First-principles data

compound & symmetry & method & result \\
\hline
rhombohedral Ir$_{3}$Zr$_{2}$Si & R-3m, rhombohedral & DFT-r2SCAN & Ir–Si nearest-neighbor distance 2.49 angstrom; Zr–Ir nearest-neighbor distance 2.87 angstrom \\
tetragonal Ca$_{2}$RbCs$_{2}$Cl$_{7}$ & I4/mmm, tetragonal & r2SCAN+rVV10 & Ca–Cl nearest-neighbor distance 2.67 angstrom; Cs–Cl nearest-neighbor distance 3.41 angstrom; Rb–Cl nearest-neighbor distance 3.70 angstrom \\
monoclinic Pu$_{2}$I$_{2}$Cl$_{3}$ & C2/m, monoclinic & r2SCAN+rVV10 & Pu–Cl nearest-neighbor distance 2.88 angstrom; Pu–I nearest-neighbor distance 3.31 angstrom \\
orthorhombic NiYSi$_{3}$ & Cmmm, orthorhombic & DFT-r2SCAN & Ni–Si nearest-neighbor distance 2.26 angstrom; Y–Si nearest-neighbor distance 2.97 angstrom \\